First-principles data

Within HSE, SrPdSi in P2_13 (geometry optimized at the r²SCAN level) is found to have a specific Sharvin conductance, (001) plane of 0.173 ×10¹⁵ S/m², a specific Sharvin conductance, (110) plane of 0.185 ×10¹⁵ S/m² and a specific Sharvin conductance, (111) plane of 0.190 ×10¹⁵ S/m².
VCoB3 in Cmcm (r2SCAN structure, axes c < a < b) was studied in GGA-PBEsol, where its specific Sharvin conductance, (001) plane equals 0.664 ×10¹⁵ S/m², its specific Sharvin conductance, (100) plane equals 0.612 ×10¹⁵ S/m², its specific Sharvin conductance, (010) plane equals 0.340 ×10¹⁵ S/m², its specific Sharvin conductance, (110) plane equals 0.605 ×10¹⁵ S/m², its specific Sharvin conductance, (101) plane equals 0.611 ×10¹⁵ S/m² and its specific Sharvin conductance, (011) plane equals 0.657 ×10¹⁵ S/m².
Within HSE, ScCu2 in I4/mmm (geometry optimized at the r²SCAN level) is found to have a specific Sharvin conductance, (001) plane of 0.472 ×10¹⁵ S/m², a specific Sharvin conductance, (100) plane of 0.517 ×10¹⁵ S/m², a specific Sharvin conductance, (110) plane of 0.561 ×10¹⁵ S/m², a specific Sharvin conductance, (101) plane of 0.526 ×10¹⁵ S/m² and a specific Sharvin conductance, (111) plane of 0.556 ×10¹⁵ S/m².
Within GGA-PBEsol, La3Pt4 in R-3 (r2SCAN structure) is found to have a specific Sharvin conductance, (0001) plane of 0.321 ×10¹⁵ S/m², a specific Sharvin conductance, (10-10) plane of 0.220 ×10¹⁵ S/m², a specific Sharvin conductance, (11-20) plane of 0.218 ×10¹⁵ S/m² and a specific Sharvin conductance, (10-11) plane of 0.302 ×10¹⁵ S/m².
Ta5GeB2 in I4/mcm (geometry optimized at the r²SCAN level) was studied in r²SCAN, where its specific Sharvin conductance, (001) plane equals 0.360 ×10¹⁵ S/m², its specific Sharvin conductance, (100) plane equals 0.407 ×10¹⁵ S/m², its specific Sharvin conductance, (110) plane equals 0.399 ×10¹⁵ S/m², its specific Sharvin conductance, (101) plane equals 0.396 ×10¹⁵ S/m² and its specific Sharvin conductance, (111) plane equals 0.396 ×10¹⁵ S/m².
Within r2SCAN with spin–orbit coupling, K3Au5Pb in Imma (r2SCAN structure, axes a < c < b) is found to have a specific Sharvin conductance, (111) plane of 0.172 ×10¹⁵ S/m².
rock salt LaBi (geometry optimized at the r²SCAN level) was studied in LAK (remark: without dispersion, so weakly bound layers or chains may lie too far apart; its Fermi surface is small, so slight doping could change this greatly), where its specific Sharvin conductance, (001) plane equals 0.0464 ×10¹⁵ S/m², its specific Sharvin conductance, (110) plane equals 0.0480 ×10¹⁵ S/m² and its specific Sharvin conductance, (111) plane equals 0.0491 ×10¹⁵ S/m².
Within LAK, YCoC2 in Amm2 (r2SCAN structure, axes a < b < c) is found to have a specific Sharvin conductance, (001) plane of 0.209 ×10¹⁵ S/m², a specific Sharvin conductance, (100) plane of 0.315 ×10¹⁵ S/m², a specific Sharvin conductance, (010) plane of 0.221 ×10¹⁵ S/m², a specific Sharvin conductance, (110) plane of 0.287 ×10¹⁵ S/m², a specific Sharvin conductance, (101) plane of 0.297 ×10¹⁵ S/m² and a specific Sharvin conductance, (011) plane of 0.243 ×10¹⁵ S/m².
L10 PdCd was studied in TASK (remark: not checked against measurements), where its specific Sharvin conductance, (001) plane equals 0.810 ×10¹⁵ S/m², its specific Sharvin conductance, (100) plane equals 0.622 ×10¹⁵ S/m², its specific Sharvin conductance, (110) plane equals 0.531 ×10¹⁵ S/m², its specific Sharvin conductance, (101) plane equals 0.646 ×10¹⁵ S/m², its specific Sharvin conductance, (111) plane equals 0.624 ×10¹⁵ S/m² and its average Sharvin conductance per unit area over all plane orientations equals 0.645 ×10¹⁵ S/m².
γ-TiAl in P4/mmm was studied in TASK (remark: not checked against measurements), where its specific Sharvin conductance, (001) plane equals 0.722 ×10¹⁵ S/m², its specific Sharvin conductance, (100) plane equals 0.815 ×10¹⁵ S/m², its specific Sharvin conductance, (110) plane equals 0.837 ×10¹⁵ S/m², its specific Sharvin conductance, (101) plane equals 0.824 ×10¹⁵ S/m², its specific Sharvin conductance, (111) plane equals 0.845 ×10¹⁵ S/m² and its average Sharvin conductance per unit area over all plane orientations equals 0.817 ×10¹⁵ S/m².
niccolite (NiAs) (geometry optimized at the r²SCAN level) was studied in LAK (remark: the lattice has imaginary phonons at 295 K in one or more functionals), where its specific Sharvin conductance, (0001) plane equals 0.966 ×10¹⁵ S/m², its specific Sharvin conductance, (10-10) plane equals 0.811 ×10¹⁵ S/m², its specific Sharvin conductance, (11-20) plane equals 0.838 ×10¹⁵ S/m² and its specific Sharvin conductance, (10-11) plane equals 0.834 ×10¹⁵ S/m².
Within r²SCAN, L12 ScPd3 (remark: not checked against measurements) is found to have a specific Sharvin conductance, (001) plane of 0.581 ×10¹⁵ S/m², a specific Sharvin conductance, (110) plane of 0.629 ×10¹⁵ S/m², a specific Sharvin conductance, (111) plane of 0.660 ×10¹⁵ S/m² and an average Sharvin conductance per unit area over all plane orientations of 0.628 ×10¹⁵ S/m².